Calculated properties

formula & system & method & remark & minimum log10 ratio of the uptake rate on Ru(0001) to that on SiO2 at 150 °C & minimum log10 ratio of the uptake rate on Ru(0001) to that on SiO2 at 250 °C & minimum log10 ratio of the uptake rate on Ru(0001) to that on SiO2 at 350 °C & upper limit of log10 of the uptake rate on Ru(0001) over that on SiO2 at 150 °C & upper limit of log10 of the uptake rate on Ru(0001) over that on SiO2 at 250 °C & upper limit of log10 of the uptake rate on Ru(0001) over that on SiO2 at 350 °C \\
\hline
bare Ru(0001) as against amorphous SiO2 with 4.1 × 10¹⁴ OH/cm² & initial uptake of (1-ethyl-1,4-cyclohexadiene)(ethylbenzene)ruthenium with no inhibitor, partial pressure of the precursor: 10 Pa & transition-state theory on rev-vdW-DF2//r2SCAN+rVV10 (no better than guessing on published processes) & this method missed its lab check on sticking probabilities; first steps on ideal surfaces, not a film's selectivity; one patch of a glass that a learned potential made; the limits are for a further step that takes 1 s or no time; the reference surface relaxed to a lower form; the slab has a lower form; this approach missed its lab check on selectivity; uptake on Ru(0001) may be too high; uptake on SiO2 is rough & 0.5 & 1.4 & 2.1 & 6.6 & 9.2 & 9.3 \\